Simulation summary

| formula | symmetry | method | result |
|---|---|---|---|
| AgPt$_{2}$ | P$\bar{3}$m1, no. 164 | AM05 | density of states N(E) averaged over approximately E$_{F}$ ± 0.2 eV 1.050 states/eV per atom; average v$_{F}$ 4.376 10⁵ m/s; direction-averaged Drude plasma frequency 7.086 eV; in-plane Drude plasma frequency 7.699 eV; ω$_{p}$ ∥ c 5.665 eV; direction-averaged resistivity scaling figure of merit (ρ$_{0λ}$) 6.090 10⁻¹⁶ Ω m² |
| In$_{2}$Pb$_{2}$STe$_{4}$ | R3m, no. 160 | r2SCAN+rVV10 | density 7.026 g/cm³; mean nearest-neighbor separation 2.919 Å; unit cell dimension a 4.286 Å; unit-cell edge length c 52.89 Å; average of the 6 shortest interatomic distances from the In site 3.023 Å |